Computed values

When the (11-20) surface plane of Ti10Sn7 in P-31m, trigonal (8.1 Å thick film) is calculated with HISS (remark: doubtful: it includes the strain energy of another functional's geometry), the surface energy per unit area is 1.73 J/m².
We ran rMS-RPBEl on the (100) surface plane of Fe8Si in I4/mmm, tetragonal (10.9 Å thick film) (remark: doubtful: it includes the strain energy of another functional's geometry) and found that its surface energy per unit area is 2.41 J/m².
We ran HISS on the (001) surface plane of dicalcium silicate in C2/c, monoclinic (11.9 Å thick film) (remark: doubtful: it includes the strain energy of another functional's geometry) and found that its surface energy per unit area is 0.76 J/m².
When the (100) surface plane of BaCuSi in P4/nmm, tetragonal (4.2 Å thick film) is calculated with HSE12+SOC (remark: doubtful: it includes the strain energy of another functional's geometry), the surface energy per unit area is 0.72 J/m².
When the (100) surface plane of WNiAl in Cmmm, orthorhombic (8.1 Å thick film) is calculated with PBEsol, the surface energy per unit area is 2.50 J/m².
We ran HSE06 on the (10-10) surface plane of La3In2Ga in P-3m1, trigonal (9.4 Å thick film) (remark: doubtful: it includes the strain energy of another functional's geometry) and found that its surface energy per unit area is 0.90 J/m².
When the (110) surface of V3Rh2 in I4/mmm (8.3 Å film) is calculated with r2SCAN, the surface energy per unit area is 2.58 J/m².
We ran r2SCAN+rVV10 on the (100) surface of ScInCrF6 in C2 (8.7 Å film) (remark: doubtful: it includes the strain energy of another functional's geometry) and found that its surface energy per unit area is 0.45 J/m².
When the (111) surface plane of Pd6Zn2B in Fm-3m, cubic (4.6 Å thick film) is calculated with r2SCAN+D3(BJ)-ATM, the surface energy per unit area is 1.64 J/m².
When the (11-20) surface plane of Mg2Zn3S3Te2 in R3m, rhombohedral (6.1 Å thick film) is calculated with r2SCAN+SOC (remark: doubtful: it includes the strain energy of another functional's geometry), the surface energy per unit area is 0.43 J/m².
We ran PET-OMat-S (machine-learned potential) on the (100) surface plane of HfNi2Si2 in I4/mmm, tetragonal (7.4 Å thick film) and found that its surface energy per unit area is 2.10 J/m².
When the (110) surface plane of Ti3V2N4 in C2/m, monoclinic (11.1 Å thick film) is calculated with PBEsol, the surface energy per unit area is 3.48 J/m².
When the (110) surface plane of scandium monotelluride in P4/nmm, tetragonal (11.3 Å thick film) is calculated with PBEsol, the surface energy per unit area is 0.45 J/m².
When the (010) surface of La3Pt2Ge4 in C2/m (8.7 Å film) is calculated with r2SCAN+D3(BJ)-ATM (remark: doubtful: it includes the strain energy of another functional's geometry), the surface energy per unit area is 1.36 J/m².
We ran LDA on the (111) surface of Ti6CSb2 in Fm-3m (19.1 Å film) (remark: doubtful: it includes the strain energy of another functional's geometry) and found that its surface energy per unit area is 1.69 J/m².
We ran PET-OMat-S (machine-learned potential) on the (010) surface plane of Ni3Sb2As2 in P21/c, monoclinic (9.5 Å thick film) and found that its surface energy per unit area is 0.73 J/m².
We ran SOGGA on the (101) surface plane of YV2Al4 in I4/mmm, tetragonal (12.3 Å thick film) (remark: doubtful: it includes the strain energy of another functional's geometry) and found that its surface energy per unit area is 2.05 J/m².
When the (100) surface plane of RhPd2Cu5 in I4/mmm, tetragonal (9.5 Å thick film) is calculated with HSE06 (remark: doubtful: it includes the strain energy of another functional's geometry), the surface energy per unit area is 1.53 J/m².
We ran HISS on the (100) surface plane of RuPtNi2 in I-4m2, tetragonal (5.4 Å thick film) (remark: doubtful: it includes the strain energy of another functional's geometry) and found that its surface energy per unit area is 2.75 J/m².
We ran r2SCAN on the (010) surface plane of Ba2GeNAs in P21/m, monoclinic (6.3 Å thick film) and found that its surface energy per unit area is 0.46 J/m².
We ran PBEsol on the (010) surface plane of Sc5HfZn6 in Cmmm, orthorhombic (7.0 Å thick film) and found that its surface energy per unit area is 1.47 J/m².
We ran WC on the (0001) surface plane of ruthenium in R-3m, rhombohedral (17.1 Å thick film) (remark: doubtful: it includes the strain energy of another functional's geometry) and found that its surface energy per unit area is 2.82 J/m².
When the (11-20) surface plane of TaNiSi in R-3m, rhombohedral (5.8 Å thick film) is calculated with r2SCAN, the surface energy per unit area is 2.25 J/m².
When the (110) surface of ZrRhAs in F-43m (8.5 Å film) is calculated with WC (remark: doubtful: it includes the strain energy of another functional's geometry), the surface energy per unit area is 1.93 J/m².